{"formula": "acid hydrolysis of the Si–O bond in Si(OH)3-OGe(OH)3 (a cluster model of SiGe oxide) with aqueous H3O⁺", "case": "3 additional explicit water molecules, 1 M etchant, associative mechanism", "xc": "ωB97M-V/SMD//B3LYP-D4", "remark": "this method missed its lab check; probably too high, as the hydronium must stay beside the bond", "reactant complex (RC) electronic energy relative to infinitely separated reactants [kJ mol⁻¹]": -58.9, "relative electronic energy of TS1 (Si–O formation and H transfer, separated reactants set to zero) [kJ mol⁻¹]": -0.4, "electronic energy of the first intermediate (adduct) relative to the separated reactants [kJ mol⁻¹]": -4.0, "electronic energy of the second saddle point (H transfer) relative to the separated-reactant asymptote [kJ mol⁻¹]": 9.6, "ΔE_el(separated reactants → adduct IM2) [kJ mol⁻¹]": -5.4, "ΔE_el of the Si–O bond-breaking transition state TS3 vs. separated reactants [kJ mol⁻¹]": 2.6}
{"formula": "Ag", "sg": "Fm-3m", "case": "isolated [100] nanowire with a diameter of 0.46 nm, made, 4 atoms/cell, 300 K, I ∥ wire axis", "xc": "r2SCAN", "remark": "not checked against measurements", "ballistic Landauer conductance [G₀]": 3.00, "ballistic Landauer conductance per cross-sectional area G/A [×10¹⁵ S/m²]": 1.38, "ballistic conductance per unit area normalised by its bulk value": 1.61, "conductivity relative to bulk at the same constant relaxation time": 1.07}
{"formula": "reaction MoH(Cp)* → MoH* + (Cp)* on Si-terminated hexagonal MoSi2(10-11)", "xc": "rev-vdW-DF2", "remark": "this method missed its lab check; the saddle has no imaginary mode on a rigid slab", "reaction barrier measured from the adsorbed reactant [eV]": 2.71}
{"formula": "an isolated pair of neutral In and Te atoms", "case": "lowest electronic state found, relative to the separate atoms", "xc": "scalar-relativistic LDA", "remark": "not checked against measurements", "interaction energy at a separation of 0.8 Å [eV]": 716.6, "interaction energy at a separation of 0.9 Å [eV]": 456.7, "interaction energy at a separation of 1 Å [eV]": 288.6, "interaction energy at a separation of 1.1 Å [eV]": 182.6, "interaction energy at a separation of 1.2 Å [eV]": 116.4, "interaction energy at a separation of 1.3 Å [eV]": 74.85}
{"formula": "TaO(OH)3(H2O)2 + C3H6O3 = Ta(C3H4O3)(OH)3(H2O) + 2 H2O (aqueous)", "case": "ligand, in any protonation state: L-lactate", "xc": "PBE0-D3(BJ)/SMD//B3LYP-D4 with 12 explicit outer waters", "remark": "not checked against measurements, and ωB97M-V/SMD's mean absolute error on binding constants is 1.8 log units", "decimal logarithm of the equilibrium constant K at 25 °C": 9.6}
{"formula": "bare amorphous InGaZnO4", "case": "C atom (in C5HF6O2; bonded to H and 2 C) of reacted hexafluoroacetylacetone (enol) (split into C5HF6O2 (on In and Zn) and H (on O)), coverage 0.86 per nm²", "xc": "PBEsol ΔSCF on r²SCAN+rVV10 geometries", "remark": "its lab check passed, but had no case like this; one small patch, and a learned potential made the glass; other products may be lower", "binding energy E_b of the carbon 1s level with respect to the vacuum level of the surface without adsorbates (calibrated to one measured line) [eV]": 290.90}
{"formula": "a C vacancy near the interface of SiO2 on the polar faces of 4H-SiC", "case": "5.8 Å into the 4H-SiC from interface 2, the C face, (000-1), of 4H-SiC against SiO2, at a site bonded to 4 Si", "xc": "HSE06", "remark": "one site in one model", "net spin moment of the cell at charge -1 [μB]": 1, "shortest Si···Si separation across the vacancy, charge state -1 [Å]": 2.53, "largest local magnetic moment by Hirshfeld analysis, on Si, charge state -1 [μB]": 0.23}
{"formula": "monoclinic ZrO2", "sg": "P21/c", "case": "Ge on Zr's site next to a vacancy of O, in its lowest form at each charge", "xc": "HSE06", "remark": "not checked against measurements", "min eig(P_ij), elastic dipole tensor, q = +2, E_F − E_VBM = 0 (positive for expansion) [eV]": -11.6, "middle of the three eigenvalues of the elastic dipole P, charge state q = +2, Fermi level pinned at the VBM, P > 0 for expansion [eV]": -6.5, "maximum principal elastic dipole, charge +2, E_F − E_VBM = 0 (positive for expansion) [eV]": 7.5}
{"formula": "unsupported (110) nanosheet comprising 6 cationic layers of t-Hf0.5Zr0.5O2 (P42/nmc)", "case": "Miller indices referred to a 3.6 × 3.6 × 5.2 Å cell, alternating Hf and Zr planes, 2 O replaced by NH per 26 Å² cell on each surface", "xc": "r²SCAN+rVV10", "remark": "not checked against measurements; it may have no barrier to the lower form; sensitive to the arrangement of H; only metastable; the k-mesh can miss a band edge", "average ionization potential of the two surfaces [eV]": 5.47, "χ (mean of both faces) [eV]": 2.18, "theoretical E_gap (counting any surface states) [eV]": 3.29}
{"formula": "amorphous Al2O3 surface at a coverage of 7.2 F atoms per nm²", "case": "surface F atom (bonded to Al, and to In of the adsorbate; 0.7 Å below the adsorbate-free surface's top heavy atom) beside intact adsorbed InMe3, adsorption density 0.90 nm⁻²", "xc": "r²SCAN+rVV10", "remark": "one small patch, and a learned potential made the glass; the surface is metastable, as it has a lower form; at best metastable, as a reacted form is lower; a bond of the surface opens", "r(F-Al) [Å]": 1.75, "bond length between surface F and adsorbate In [Å]": 2.22}
{"formula": "wurtzite AlN", "case": "N–N defect pair (N_i–N_i), most favourable atomic arrangement for each defect charge", "xc": "HSE06", "remark": "not checked against measurements", "hydrostatic strain-induced shift in formation energy for charge state q = 0 at ΔV/V = -1.5% [meV]": 360, "hydrostatic strain-induced shift in formation energy for charge state q = 0 at ΔV/V = +1.5% [meV]": -350, "formation enthalpy change of the defect in charge state 0 with -2% equibiaxial strain in the (001) plane [meV]": 675, "formation enthalpy change of the defect in charge state 0 with +2% equibiaxial strain in the (001) plane [meV]": -649, "strain-induced shift in formation energy for the lowest-energy defect orientation, uniaxial stress along [100], -1% strain, q = 0 [meV]": 16, "strain-induced shift in formation energy for the lowest-energy defect orientation, uniaxial stress along [100], +1% strain, q = 0 [meV]": -168}
{"formula": "substitutional O on the Ta site 0.6 Å below the N-terminated ε-TaN(10-11) surface", "case": "O displaced from the lattice site after relaxation", "xc": "BEEF-vdW on rescaled rev-vdW-DF2 geometries", "remark": "the same calculation in rev-vdW-DF2 missed its lab check on pure metals; metastable, as the impurity lies over 1 eV lower away from the site", "E_sub (O from H2O(g) − H2(g), Ta to Ta(s)) [eV]": 0.93}